Crystal & Symmetry & System & Theory & Remark & Result \\
\hline
cubic GaPt6Sb & Fm-3m & - & DFT-PBEsol & - & density of states N(E) averaged over approximately EF ± 0.2 eV 0.425 states/eV per atom; G_Hill 62.64 GPa; polycrystalline Young's modulus (Hill) 172.5 GPa; elastic constant C11 297.9 GPa; elastic constant C12 202.2 GPa; elastic constant C44 74.98 GPa \\
trigonal Pd2LaSrSb2 & P-3m1 & - & DFT-HSE06 & - & density of states N(E) averaged over approximately EF ± 0.2 eV 0.248 states/eV per atom; G_Hill 28.46 GPa; polycrystalline Young's modulus (Hill) 75.06 GPa; elastic constant C11 134.3 GPa; elastic constant C12 88.54 GPa; elastic constant C13 32.78 GPa \\
cubic GaLaInCa & F-43m & - & PBEsol+D3 & without LO-TO splitting & highest Γ-point phonon frequency 172 cm^-1 \\
trigonal Zn4Be4S7Se & P3m1 & - & DFT-r2SCAN & - & orientationally averaged effective hole mass (harmonic average) 0.592 mₑ \\
trigonal Sn2CaS3 & P-3m1 & on the lattice of CaSn2Se3 & DFT-HSE06 & - & lowest ω_opt(Γ) (< 0 if imaginary) -78.22 cm^-1 \\
orthorhombic Li5NI2 & Immm & - & DFT-r2SCAN & - & directionally averaged lattice thermal conductivity κL at 300 K 2.115 W/(m·K); lattice thermal conductivity (κxx + κyy + κzz)/3 at 300 K with one isotope per element 2.126 W/(m·K) \\
tetragonal Pd3ScMg2 & P4/mmm & - & TM & - & calculated Eg 0.00 eV \\
cubic Cu3AsSe4 & P-43m & at 1.5 GPa & DFT-HSE06 & without LO-TO splitting & highest Γ-point phonon frequency 255 cm^-1 \\
tetragonal KCsSe & P42/mmc & - & DFT-HSE06 & - & calculated Eg 2.39 eV \\
trigonal Sc6O & P-31m & -4.5% uniaxial strain along [0001] & DFT-HSE06 & without LO-TO splitting & highest Γ-point phonon frequency 359 cm^-1 \\
cubic NaSrBa2 & F-43m & on the lattice of Ba2SrCa & rMS-RPBEl & - & density of states N(E) averaged over approximately EF ± 0.2 eV 1.482 states/eV per atom \\
Sr2TeBr2 & R-3m & +2.25% uniaxial strain along [0001], other dimensions held & DD-RSH-CAM & - & calculated minimum direct band gap 5.119 eV \\